Computed values

* 2H polytype of MoS<sub>2</sub> (P63/mmc) with arsenic replacing 6.25% of the sulfur (2.3×10²¹ dopant atoms per cm³), layered bulk, periodic dopants (q = 0), undoped r2SCAN+rVV10 cell, w/o SOC: HSE06 on r²SCAN+rVV10 geometries (remark: not checked against measurements) doping-induced valence band edge shift (aligned at the host cores) 0.328 eV, spectral weight P<sub>Km</sub>(k) of the valence band edge state 89 %, arsenic character of the valence band edge 7.8 %, doping-induced conduction band edge shift (aligned at the host cores) 0.050 eV, Bloch spectral weight of the CB edge 95 %, As character of the CBM 0.8 %